## β-RbSmMo2O8, Ba_Rb
r2SCAN with HSE06 band edges results
remark: further charges may be stable
E_ZPL (hole capture, initial charge 0): 3.94 eV
relaxation energy for hole capture in charge state 0: 1.27 eV
average vibrational quantum for hole capture by a center of charge 0: 69 meV
classical barrier for nonradiative hole capture in charge state 0: 1.40 eV
PL band maximum ħω_max for radiative capture of a VBM hole in charge state 0: 2.67 eV
free-to-bound emission linewidth at 300 K (hole capture in charge state 0): 0.75 eV